PBEsol predicts that rhombohedral PbAl2HfSe6 (R-3, rhombohedral) has an atomic volume of 26 A^3/atom. PBEsol predicts that tetragonal InBN2 (P-4m2, tetragonal) (-1.5% biaxial strain in the (110) plane) has an E_strained − E_unstrained of 5.314 meV/atom and an average in-plane normal stress (+ tensile, − compressive) of -5.659 GPa. HSE06+D3 predicts that monoclinic HfSeHI (Cm, monoclinic) has a largest normal-mode wavenumber at the simulation cell's Brillouin-zone center of 1142 cm-1. AM05 gives tetragonal Sc3Al (I4/mmm, tetragonal) an atomic volume of 21 A^3/atom. PBEsol predicts that monoclinic Cs3Tl2InO6 (C2/m, monoclinic) has a static ε_r of 16. PBEsol gives triclinic Zn2SnSiBiAs3 (P1, triclinic) a lowest zone-center optical phonon frequency (negative if imaginary) of 49.95 cm-1. HSE06 predicts that tetragonal Ca2InGaN2 (P4mm, tetragonal) has a density of states within about 0.2 eV of the Fermi energy of 0.109 states/eV per atom. LDA gives tetragonal Ti4C5 (I4/m, tetragonal) an E_f of 0.0 eV atom⁻¹. HSE06 gives orthorhombic HfTiNiSi3 (Amm2, orthorhombic) a density of states within about 0.2 eV of the Fermi energy of 0.497 states/eV per atom. PBEsol predicts that tetragonal Ni2In2SnSb (P-4m2, tetragonal) has an E_f of -0.2 eV atom⁻¹. HSE06 predicts that tetragonal MgRh2PtB (P4/mmm, tetragonal) has a density of states within about 0.2 eV of the Fermi energy of 0.579 states/eV per atom. r²SCAN predicts that tetragonal MoMgZn2 (P4/mmm, tetragonal) (on the lattice of MoAgZn2) has a resistivity–mean free path product in the basal plane of 8.618 10⁻¹⁶ Ω m² and a product of resistivity and electron mean free path along the c direction of 13.77 10⁻¹⁶ Ω m². AM05 predicts that SnSiGe2 (R3m) has an atomic volume of 25 A^3/atom. PBEsol gives SiSn (Cm) (at 3 GPa) a lowest zone-center optical phonon frequency (negative if imaginary) of 28.66 cm-1. r²SCAN gives monoclinic Y6AlGaSe4 (C2/m, monoclinic) (+1.5% biaxial strain in the (001) plane) a calculated band gap of 0.0 eV. HSE12s gives orthorhombic Ca3TaN3 (Cmcm, orthorhombic) a calculated minimum direct band gap of 1.185 eV.